HSE predicts that a Si dangling bond (backed by two Si and one O) near the interface of HfO2 on Si(001) (0.6 Å into the Si from interface 2, the lower (001) face of Si against HfO2, total charge +1, reaction: Si-H + H in a bond of the channel → bare Si + H2) (remark: one path at one site in one model; this method missed its lab check) has a relative energy of the initial configuration (zero: isolated neutral dangling bond + gaseous H2 + hole at the top of the Si valence band) of -0.66 eV, an energy of the transition state with respect to a lone neutral dangling bond, a free H2 molecule and a hole at the Si VBM of 0.42 eV and an energy of the final configuration relative to an isolated uncharged dangling bond, H2 in vacuum and a hole at the valence-band maximum of silicon of -0.32 eV. r²SCAN with semicore states predicts that an O atom (bonded to 3 In and 1 Ga at 1.91 to 2.36 Å) in In-Ga-Zn oxide (amorphous, 2:1:1 metal atomic ratio) (defect-free, quenched sample 3) (remark: such values missed their lab check; a learned potential made the glass) has a ¹⁷O C_Q of 3.20 MHz.